First-principles data

one H atom captured in an O vacancy in a-InWZnO_x (In:W:Zn = 3:1:2) by HSE06 (remark: a learned potential made the glass; not checked against measurements) -> σ(ΔE) over sites per H for vacancy filling from H2(g), q_empty = 0, q_filled = +1, EF = E_CBM 0.30 eV, σ(ΔE) over sites per H for vacancy filling from H2(g), q_empty = +2, q_filled = +1, EF = E_CBM 0.56 eV
MgO (magnesium oxide), pair made of a Sc-for-Mg substitution and a Sc-for-Mg substitution (Sc_Mg–Sc_Mg), ground-state configuration in each charge state by r2SCAN (remark: the supercell may bias an open shell's anisotropy; not checked against measurements) -> P_min (q = 0), lowest principal value of the elastic dipole tensor Pij (P > 0 for expansion) 7.4 eV, intermediate eigenvalue of the elastic dipole tensor in charge state 0 (positive for lattice expansion) 11.8 eV, largest principal value of the elastic dipole tensor in charge state 0 (positive for lattice expansion) 15.2 eV
InP [F-43m], ordered alloy with Bi on 1 of 8 P sites, neutral In8P7Bi cell of symmetry F-43m, in shear on (111) along [11-2], other stresses relaxed by r2SCAN -> bond distance r_In–Bi (bond with the largest elongation, shear strain 31.5%) 2.899 Å, bond distance r_In–Bi (bond with the largest elongation, shear strain 35%) 2.938 Å, bond distance r_In–Bi (bond with the largest elongation, shear strain 38.5%) 2.974 Å, bond distance r_In–Bi (bond with the largest elongation, shear strain 42%) 3.009 Å
cubic Y2O3 [Ia-3], interstitial Au, in the lowest form on its migration path by r2SCAN (remark: not checked against measurements) -> algebraically smallest eigenvalue of Pij, the elastic dipole tensor, in the +1 charge state with EF at the valence-band edge (positive if the crystal expands) 7.1 eV, intermediate principal double-force moment of the defect (elastic dipole, positive = expansive), charge +1, Fermi level at the top of the valence band 16.2 eV, largest eigenvalue of the defect force-dipole tensor at charge +1, with the Fermi level at the valence band edge (positive when the defect expands the lattice) 20.1 eV
MgZnSe2 (magnesium zinc selenide) [P-4m2], Mn interstitial (Mn_i), alloy with ordered site occupancies by HSE06 (remark: a lower state may be missing; this method missed its lab check on levels) -> E_ZPL (hole capture, initial charge +1) 2.15 eV, relaxation energy for hole capture in charge state +1 0.99 eV, avg. phonon energy (h⁺ capture at q = +1) 21 meV, HR factor S, lower limit (h⁺ capture, charge state +1) 47.6, classical barrier for nonradiative hole capture in charge state +1 0.34 eV, emission maximum assuming radiative hole capture by a center of charge +1 1.16 eV
Ta(110) + 3.3 Cl nm⁻² (terrace), etch step *TaOCl2 + *Cl → TaOCl3(g) (the Ta is an adatom, and takes Cl from the terrace), lateral cell area of 1.23 nm² by rev-vdW-DF2//r2SCAN+rVV10 (remark: not checked against measurements) -> overall reaction energy to the desorbed products 4.39 eV, energy change of the surface reaction up to the adsorbed products, without desorption 0.79 eV, desorption energy of the gaseous reaction product 3.59 eV, E(adsorbed product, lowest form found) − E(reactant state) 0.49 eV, ΔE_des of the volatile product from its most stable adsorbed configuration located 3.90 eV
AuAl2 [Fm-3m], dissolved In, rich limits set by the pure elements or spontaneous vacancies, ignoring other compounds by r2SCAN (remark: this method missed its lab check) -> Au-rich equilibrium activation enthalpy of diffusion via V_Al, with its most stable site as the zero of energy 2.09 eV, Al-rich equilibrium activation enthalpy of diffusion via V_Al, with its most stable site as the zero of energy 2.82 eV
tungsten adatom on the silicon-terminated (101) face of WSi2 in the C11b structure, non-reconstructed surface, lowest-γ termination by r2SCAN (remark: this method missed its lab check on pure metals' adatoms; uses lower magnetic states in which it wasn't relaxed; this ideal face wouldn't be stable in equilibrium; may not be converged with the cell's size) -> activation energy Q for [010] diffusion, formation plus migration, at exact stoichiometry and 300 °C 3.29 eV
HfZrO4 (HZO) [Pc], pair made of a Si-for-Hf substitution and the H interstitial (Si_Hf–H_i), polar orthorhombic phase, Hf and Zr in alternate (001) planes, charge 0, spin 1/2, about C1 symmetry, nucleus: O with 1 H at 1.00 Å, 2 Zr at 2.17 to 2.29 Å and 1 Hf at 2.22 Å, 2.81 Å from the atom with the most spin by PBEsol on HSE06 geometries (remark: this charge is never the stable one) -> a_iso(¹⁷O) -60.2 MHz, A_dip(¹⁷O) (A∥ = A_iso + 2A_dip) -13.9 MHz, nuclear quadrupole coupling constant of ¹⁷O -5.04 MHz, local spin population from Voronoi analysis 0.079 electrons
single Nb atom adsorbed at a close-packed step of Rh(100) by transition-state theory on PBEsol (remark: the same calculation in r2SCAN+rVV10 missed its lab check on barriers) -> hopping rate per path for step descent at 25 °C 2e-19 s⁻¹, hopping rate per path for step descent at 100 °C 3.4e-13 s⁻¹, hopping rate per path for step descent at 250 °C 4.4e-06 s⁻¹, hopping rate per path for step descent at 400 °C 0.039 s⁻¹
aqueous cleavage of the Si-C bond of SiF3-C≡CH (a cluster model of a low-k film, as made or after a plasma) by OH⁻, 1 M etchant, 3 more waters treated explicitly, associative channel by ωB97M-V/SMD//B3LYP-D4 (remark: this method missed its lab check) -> E_elec(RC) rel. to isolated reactants -19.8 kJ mol⁻¹, electronic energy ΔE of the first intermediate (an adduct) with the separated reactants as zero -161.4 kJ mol⁻¹, TS2 electronic energy (Si-C bond breaks, vs. free reactants) -72.8 kJ mol⁻¹, ΔE_elec of INT2 (bond broken, new group on the center) vs. separated reactants -77.4 kJ mol⁻¹, ΔE‡ of TS3 for 2 H transfers, measured from the separated reactants -72.3 kJ mol⁻¹, ΔEel(separated reactants → product complex) -214.3 kJ mol⁻¹
MoOCl4/Si-terminated Mo3Si(110) with an O precoverage of 14.8 nm⁻², simulation cell of 1.35 nm² in the surface plane by rev-vdW-DF2 (remark: the surface itself rearranges; an adsorbed state may be short-lived; only a state on top of the layer, and a chemisorbed one may have been missed; it may split as it lands; the layer has a lower arrangement that the search missed) -> net charge of the adsorbed species by Bader analysis -0.09 e, Δφ on adsorption 0.09 eV, ω_max of the adsorbate (harmonic) 1012 cm-1